AM05 gives Cs2GeF2Br2Cl2 (#69) a theoretical Eg of 2.74 eV. hybrid DFT (HSE06) gives the Hf2Se3(0 1 0) surface (#11) (11.0 Å thin film) a theoretical Eg of 0.26 eV. HISS+SOC predicts that KLuO2 (#194) has a theoretical Eg of 6.17 eV. DFT (r2SCAN) gives the RbLiWO4(1 0 0) surface (#82) (14.4 Å thin film) a theoretical Eg of 5.00 eV. hybrid DFT (HSE06) gives β-cristobalite SiO2 (I-42d) a theoretical Eg of 7.59 eV. As measured, SiO2 (phase not stated) has a band gap of 9.0 eV (300 K). r²SCAN+SOC predicts that Sn6CuAg5 (R-3) has a theoretical Eg of 0.00 eV. BEEF-vdW predicts that a (10-10) thin film of ScZr2Zn6 (approximately 13 Å in thickness, {11-20}-oriented in the parent hexagonal frame, lithium in place of the outermost zinc) has a theoretical Eg of 0.00 eV. hybrid DFT (HSE06) gives the Li2NbVSe4(11-20) surface (#187) (8.6 Å thin film) (remark: doubtful) a theoretical Eg of 0.45 eV. PBEsol+SOC predicts that the GdGa2(11-20) surface (#191) (8.4 Å thin film) has a theoretical Eg of 0.00 eV. hybrid DFT (HSE06) predicts that Ta5WSn2 (#115) has a theoretical Eg of 0.00 eV. DFT-PBEsol gives the MoCo8(1 1 0) surface (#139) (15.8 Å thin film) a theoretical Eg of 0.00 eV. v2-sregTM gives the (010) surface of HfZr2N (Immm) (4.4 Å film) a theoretical Eg of 0.00 eV.